Simulation summary

crystal	case	functional	number of gauche bonds in the tails [per cell]	mean number of bonds to the surface [per molecule]	mean bond length from the molecule's N to the surface's Al [Å]
unfunctionalized NiAl(110)	ordered monolayer of the amine C4H11N (R-NH2 → RNH2*, R = butyl), molecular coverage 3.46 nm⁻², 2 per periodic cell	rev-vdW-DF2	0	1	2.13